{"formula": "IrCa2Si", "sg": "R3m, #160", "case": "(0001) slab", "xc": "RPBE", "remark": "on (0001), with the saddle 0.28 eV below the gas", "DFT-RPBE H2O dissociation barrier starting from the gas-phase molecule [eV]": 0.00}
{"formula": "Al3Ir", "sg": "P6_3/mmc, #194", "case": "(10-10) slab", "xc": "RPBE", "remark": "on (10−10), with the saddle 0.13 eV below the gas", "DFT-RPBE H2O dissociation barrier starting from the gas-phase molecule [eV]": 0.00}
{"formula": "Sn6Mn6Mg", "sg": "P6/mmm, #191", "case": "(0001) slab", "xc": "RPBE", "remark": "on the first side of (0001), next to Mn", "DFT-RPBE H2O dissociation barrier starting from the gas-phase molecule [eV]": 0.85, "E_TS for H2O dissociation in RPBE [eV]": 0.846, "RPBE dissociative adsorption energy of H2O (adjacent fragments) [eV]": -0.84}
{"formula": "V3Ti3Ge5", "sg": "C2/m, #12", "case": "(100) slab", "xc": "RPBE", "remark": "on (100), with the saddle 0.45 eV below the gas", "DFT-RPBE H2O dissociation barrier starting from the gas-phase molecule [eV]": 0.00}
{"formula": "NiSn", "sg": "P63/mmc", "case": "(10-10) surface", "xc": "RPBE", "remark": "on (10−10), nearest to Ni and Sn", "DFT-RPBE H2O dissociation barrier starting from the gas-phase molecule [eV]": 0.88, "E_TS for H2O dissociation in RPBE [eV]": 0.88, "RPBE dissociative adsorption energy of H2O (adjacent fragments) [eV]": -0.24}
{"formula": "Nd5Te7", "sg": "C2/m, #12", "case": "(001) slab", "xc": "RPBE", "remark": "on the first side of (001), O next to Nd, H to Te", "DFT-RPBE H2O dissociation barrier starting from the gas-phase molecule [eV]": 0.22, "RPBE energy barrier for H2O dissociation from the molecularly adsorbed state [eV]": 0.98, "E_TS for H2O dissociation in RPBE [eV]": 0.224}
{"formula": "B2 NiAl", "sg": "Pm-3m", "case": "(110) surface", "xc": "RPBE", "remark": "on (110), O next to Al, H to Ni", "DFT-RPBE H2O dissociation barrier starting from the gas-phase molecule [eV]": 0.43, "RPBE energy barrier for H2O dissociation from the molecularly adsorbed state [eV]": 0.58, "E_TS for H2O dissociation in RPBE [eV]": 0.43, "RPBE dissociative adsorption energy of H2O (adjacent fragments) [eV]": -0.44}
{"formula": "Cu3Li", "sg": "I4/mmm, #139", "case": "(112) slab", "xc": "RPBE", "remark": "on (112), O next to Li, H to Cu", "DFT-RPBE H2O dissociation barrier starting from the gas-phase molecule [eV]": 0.64, "RPBE energy barrier for H2O dissociation from the molecularly adsorbed state [eV]": 1.03, "E_TS for H2O dissociation in RPBE [eV]": 0.637}
{"formula": "GaRe2Ti3", "sg": "P4/mmm, #123", "case": "(001) slab", "xc": "RPBE", "remark": "on the Ti side of (001), with the saddle 0.29 eV below the gas", "DFT-RPBE H2O dissociation barrier starting from the gas-phase molecule [eV]": 0.00}
{"formula": "Heusler AlTaNi2", "case": "(110) slab", "xc": "RPBE", "remark": "on (110), with the saddle 0.36 eV below the gas", "DFT-RPBE H2O dissociation barrier starting from the gas-phase molecule [eV]": 0.00}
{"formula": "Zr3YN4", "sg": "Cmmm, #65", "case": "(021) slab", "xc": "RPBE", "remark": "on (021), with the saddle 0.32 eV below the gas", "DFT-RPBE H2O dissociation barrier starting from the gas-phase molecule [eV]": 0.00}
{"formula": "WTaB2", "sg": "Amm2, #38", "case": "(111) slab", "xc": "RPBE", "remark": "on the TaB side of (111), with the saddle 0.16 eV below the gas", "DFT-RPBE H2O dissociation barrier starting from the gas-phase molecule [eV]": 0.00}